cubic aluminium in #225, [11-2]-oriented open step edge on the (111) face, one atomic layer in height, derived from (132) without reconstruction, steps separated by terraces of width 5.7 Å by RPBE on rescaled PBEsol geometries (remark: rough, as it depends on the slab's thickness; such dipoles came out smaller than the few measured ones) => step dipole moment per period (positive if it lowers the work function) -0.082 D
alpha-gallium(III) nitride, Fe–vacancy defect pair (Fe_Ga–V_Ga), charge -2, spin 3, about C1 symmetry, nucleus: N with 3 Ga at 1.92 to 1.93 Å, 3.88 Å from the atom with the most spin by DD-PBE0 on HSE06 geometries => isotropic ¹⁴N hyperfine coupling a 5.73 MHz, axial ¹⁴N hyperfine coupling b (A∥ = a + 2b) 6.28 MHz, quadrupole coupling eQVzz/h of ¹⁴N 3.92 MHz, net spin on the atom (in its Voronoi cell) 0.821 electrons
amorphous-phase Ta39Al14N47, non-spin-polarized, neighbour cutoff = sum of covalent radii + 0.45 Å by r²SCAN (remark: a learned potential made the glass) => mean number of Al neighbours of Al 1.04, mean number of N neighbours of Al 3.17, mean number of Ta neighbours of Al 4.94, mean number of Al neighbours of N 0.97, mean number of Ta neighbours of N 3.74, mean number of Al neighbours of Ta 1.80
HF2⁻ attack on a Si(OH)F2-OSiH3 cluster representing SiO2 with Si–O bond rupture in aqueous medium, associative attack at 1 molar etchant, with 2 more water molecules included explicitly by r2SCAN-D4/SMD//B3LYP-D4 (remark: this method missed its lab check) => Gibbs energy of the reactant complex relative to the separated reactants (25 °C) 5.8 kJ/mol, Gibbs energy of the first transition state relative to the separated reactants (Si-F forms, 25 °C) 14.8 kJ/mol, Gibbs energy of the first intermediate relative to the separated reactants (adduct, 25 °C) -8.5 kJ/mol, Gibbs energy of the second transition state relative to the separated reactants (Si-F forms and 3 H transfers, 25 °C) 20.1 kJ/mol, Gibbs energy of the second intermediate relative to the separated reactants (adduct, 25 °C) -26.6 kJ/mol, Gibbs energy of the third transition state relative to the separated reactants (3 H transfers, 25 °C) 1.0 kJ/mol
Ni in place of one Al atom in the top plane of the Al/Rh-terminated RhAl(110) surface by r2SCAN+rVV10 on rescaled rev-vdW-DF2 geometries (remark: the same calculation in rev-vdW-DF2 missed its lab check on pure metals) => substitution energy (Ni taken from ferromagnetic solid Ni, Al returned to solid Al) 2.54 eV, segregation energy (from the like site 4.3 Å deep, negative if this site is favored) 0.14 eV
cubic elemental silicon in #227, indium impurity on a silicon site at a pure-edge Lomer dislocation, Burgers vector 1/2⟨110⟩, line along ⟨110⟩, glide plane (001), core structure: 5/7 ring, one defect per 15.4 Å of line by r²SCAN (remark: this method missed its lab check; the crystal between the cell's cores is strongly sheared) => binding energy to the dislocation (positive if they attract, Fermi level 0.21 eV above the valence band) 1.50 eV, binding energy to the dislocation (positive if they attract, Fermi level 0.54 eV above the valence band) 1.50 eV
monoclinic hafnium dioxide, C interstitial defect, total spin moment of 1 μB in the -3 charge state and 0 μB in the -4 charge state, with a metastable structure in the -3 charge state by HSE06 (remark: one charge is never the lowest (negative U); the same atoms are lower as another defect; such barriers missed their lab check, and real ones can be far lower) => classical capture barrier from the configuration-coordinate curves (electron capture at charge -3) 0.04 eV, Marcus capture barrier (electron capture at charge -3) 0.06 eV
the reaction SiHN(CH3)2* → N(CH3)2* + SiH* on Si-terminated hexagonal MoSi2(10-11) by harmonic transition-state theory on rev-vdW-DF2 (remark: this method missed its lab check on barriers) => log10 of the forward rate constant in s⁻¹ (200 °C) 8.1, log10 of the forward rate constant in s⁻¹ (300 °C) 9.0, log10 of the forward rate constant in s⁻¹ (400 °C) 9.7, log10 of the backward rate constant in s⁻¹ (300 °C, per site at unit coverages) 7.8
an isolated pair of neutral Ni and Rb atoms, lowest electronic state found, relative to the separate atoms by scalar-relativistic Hartree-Fock (remark: not checked against measurements) => interaction energy (1.2 Å apart) 46.03 eV, interaction energy (1.3 Å apart) 30.94 eV, interaction energy (1.4 Å apart) 21.39 eV, interaction energy (1.5 Å apart) 15.39 eV, interaction energy (1.6 Å apart) 11.64 eV, interaction energy (1.8 Å apart) 6.953 eV
a regular Ga-O bond near the interface of amorphous HfO2 on amorphous InGa3Zn2O8, 1.6 Å into the amorphous InGa3Zn2O8 from interface 2, total charge 0, reaction: Ga-O + H2O → Ga-OH + H-O by r²SCAN (remark: one path at one site in one model; not checked against measurements) => energy of the initial state relative to the neutral site alone and H2O in the gas -0.44 eV, energy of the transition state relative to the neutral site alone and H2O in the gas 1.83 eV, energy of the final state relative to the neutral site alone and H2O in the gas -0.28 eV
gas-phase DI process e⁻ + MoCl(CO)3 → 2e⁻ + MoCl(CO)2⁺ + CO by CCSD(T)//ωB97X-D3(BJ) (remark: not checked against measurements; a ground state's spin is unsure) => thermochemical threshold energy at 0 K 9.77 eV
lanthanum-doped tetragonal Hf0.5Zr0.5O2 (space group P42/nmc) with La on 6.25% of its cation sites and compensating vacancies on 1.56% of its O sites, Hf15Zr15La2O63 SQS supercell, one configuration, matched to the polar phase's (111) plane at -3% biaxial strain, own lowest-energy orientation by HSE06 on r2SCAN+rVV10 geometries (remark: not checked against measurements; the tetragonal cell is distorted, and is tetragonal only on average) => calculated band gap (counting any defect levels) 5.51 eV